First-principles data

C₄TaTi₅ (C2/m) was studied in DFT-r2SCAN, where its Ti–C nearest-neighbor distance equals 2.10 angstrom and its Ta–C nearest-neighbor distance equals 2.20 angstrom.

Within DFT-r2SCAN, In2W3O12 (Pbcn) is found to have a W–O nearest-neighbor distance of 1.77 angstrom and an In–O nearest-neighbor distance of 2.11 angstrom.

Within r²SCAN+rVV10, PS₂Se₂Y (P1̄) is found to have a P–S nearest-neighbor distance of 2.07 angstrom, a P–Se nearest-neighbor distance of 2.16 angstrom and an Y–S nearest-neighbor distance of 2.80 angstrom.

Within r²SCAN+rVV10, C₁₄H₁₀MnN₆Ni (C2/m) is found to have a C–H nearest-neighbor distance of 1.08 angstrom, a C–N nearest-neighbor distance of 1.16 angstrom, a Ni–C nearest-neighbor distance of 1.83 angstrom and a Mn–N nearest-neighbor distance of 2.18 angstrom.

Within r²SCAN+rVV10, S₂Sb (C2/m) is found to have a S–S nearest-neighbor distance of 2.06 angstrom and a Sb–S nearest-neighbor distance of 2.45 angstrom.

Mo₆O₁₇Tl (P3̄m1) was studied in DFT-r2SCAN, where its Mo–O nearest-neighbor distance equals 1.73 angstrom and its Tl–O nearest-neighbor distance equals 2.98 angstrom.

ScTi9N9 (P-1) was studied in DFT-r2SCAN, where its Ti–N nearest-neighbor distance equals 2.05 angstrom and its Sc–N nearest-neighbor distance equals 2.17 angstrom.

Within r²SCAN+rVV10, Sr4Te3S (P2/c) is found to have a Sr–S nearest-neighbor distance of 3.11 angstrom and a Sr–Te nearest-neighbor distance of 3.22 angstrom.